{"formula": "amorphous Ga2O3", "case": "Ga atom (with a share of the trapped electrons; neighbours O at 1.88, 1.94 and 1.94 Å; nearest metal Ga at 2.41 Å; 3.41 Å from the defect) at interstitial H (charge -1; as a hydroxyl; nearest metals Ga at 2.4 Å, Ga at 2.5 Å, Ga at 2.7 Å, Ga at 3.3 Å and Ga at 3.3 Å)", "xc": "r2SCAN meta-GGA", "remark": "a learned potential made the glass; metals trap two of the electrons; includes a lasting rearrangement of the glass", "gain ΔNs in sphere-integrated s-state occupation, referenced to the same atom in the defect-free system": 0.16}
{"formula": "amorphous In-Ga-Zn-O (In:Ga:Zn = 2:1:1)", "case": "In atom (with a share of the trapped electrons; neighbours O at 2.19, 2.23, 2.25 and 2.26 Å; nearest metal Ga at 2.61 Å; 1.61 Å from the defect) at an O vacancy (charge 0; the missing O was bonded to 1 In and 2 Ga; nearest metals In at 1.6 Å, Ga at 1.7 Å, Ga at 2.2 Å, Zn at 3.4 Å and Zn at 3.5 Å)", "xc": "r2SCAN meta-GGA", "remark": "a learned potential made the glass", "gain ΔNs in sphere-integrated s-state occupation, referenced to the same atom in the defect-free system": 0.14}
{"formula": "amorphous In-Ga-Zn-O (In:Ga:Zn = 3:1:1)", "case": "Ga atom (with a share of the trapped electrons; neighbours O at 1.84, 1.87 and 1.88 Å; nearest metal In at 2.60 Å; 2.95 Å from the defect) at an O vacancy holding one H (charge -1; as H on metal; the missing O was bonded to 3 In and 1 Zn; nearest metals In at 2.0 Å, Zn at 2.2 Å, In at 2.3 Å, In at 2.3 Å and Ga at 3.0 Å)", "xc": "r2SCAN meta-GGA", "remark": "a learned potential made the glass; it may ionize in a larger cell; metals trap two of the electrons, and in HSE06 such forms are almost never as stable as charge +1; includes a lasting rearrangement of the glass", "gain ΔNs in sphere-integrated s-state occupation, referenced to the same atom in the defect-free system": 0.14}
{"formula": "amorphous gallium zinc oxide with an atomic Ga:Zn ratio of 1:5", "case": "Ga atom (with a share of the trapped electrons; neighbours O at 1.88, 1.90 and 1.91 Å; nearest metal Ga at 2.55 Å; 1.47 Å from the defect) at an O vacancy (charge 0; the missing O was bonded to 2 Ga and 1 Zn; nearest metals Ga at 1.5 Å, Ga at 1.5 Å, Zn at 2.1 Å, Zn at 3.0 Å and Zn at 3.4 Å)", "xc": "r2SCAN meta-GGA", "remark": "a learned potential made the glass", "gain ΔNs in sphere-integrated s-state occupation, referenced to the same atom in the defect-free system": 0.08}
{"formula": "amorphous indium zinc oxide with an atomic In:Zn ratio of 1:3", "case": "Zn atom (with a share of the trapped electrons; neighbours O at 1.88, 1.91 and 1.94 Å; nearest metal Zn at 2.80 Å; 2.42 Å from the defect) at an O vacancy (charge 0; the missing O was bonded to 2 In and 2 Zn; nearest metals Zn at 1.8 Å, In at 2.2 Å, In at 2.2 Å, Zn at 2.4 Å and Zn at 3.1 Å)", "xc": "r2SCAN meta-GGA", "remark": "a learned potential made the glass; it may ionize in a larger cell", "gain ΔNs in sphere-integrated s-state occupation, referenced to the same atom in the defect-free system": 0.06}
{"formula": "amorphous In-Ga-Zn-O (In:Ga:Zn = 4:1:1)", "case": "Ga atom (with a share of the trapped electrons; neighbours O at 1.85, 1.87 and 1.90 Å; nearest metal In at 2.79 Å; 1.66 Å from the defect) at an O vacancy with one H 3.7 Å away (charge -1; as H on metal; the missing O was bonded to 4 In; the metals nearest to the vacant site are Ga at 1.7 Å, In at 1.7 Å, In at 1.8 Å, In at 3.2 Å and Zn at 3.6 Å)", "xc": "r2SCAN meta-GGA", "remark": "a learned potential made the glass; it may ionize in a larger cell; metals trap two of the electrons, and in HSE06 such forms are almost never as stable as charge +1", "gain ΔNs in sphere-integrated s-state occupation, referenced to the same atom in the defect-free system": 0.08}
{"formula": "amorphous indium gallium oxide with an atomic In:Ga ratio of 1:2", "case": "In atom (with a share of the trapped electrons; neighbours O at 2.12, 2.14 and 2.16 Å; nearest metal Ga at 2.74 Å; 1.78 Å from the defect) at an O vacancy (charge 0; the missing O was bonded to 2 In and 1 Ga; nearest metals In at 1.8 Å, Ga at 1.8 Å, In at 2.5 Å, Ga at 3.6 Å and Ga at 3.6 Å)", "xc": "r2SCAN meta-GGA", "remark": "a learned potential made the glass", "gain ΔNs in sphere-integrated s-state occupation, referenced to the same atom in the defect-free system": 0.14}
{"formula": "amorphous In-Ga-Zn-O (In:Ga:Zn = 3:1:2)", "case": "In atom (with a share of the trapped electrons; neighbours O at 2.11, 2.20, 2.21 and 2.27 Å; nearest metal In at 3.02 Å; 3.26 Å from the defect) at interstitial H (charge -1; as a hydroxyl; nearest metals Zn at 2.4 Å, Zn at 2.5 Å, Ga at 2.9 Å, Ga at 3.2 Å and In at 3.3 Å)", "xc": "r2SCAN meta-GGA", "remark": "a learned potential made the glass; it may ionize in a larger cell; metals trap two of the electrons, and in HSE06 such forms are almost never as stable as charge +1; includes a lasting rearrangement of the glass", "gain ΔNs in sphere-integrated s-state occupation, referenced to the same atom in the defect-free system": 0.11}